DFT results

Task: estimate the r2SCAN+rVV10 result for Zn3Al in I4/mmm, tetragonal.
Answer: net magnetic moment μ 0.0 Bohr magnetons per atom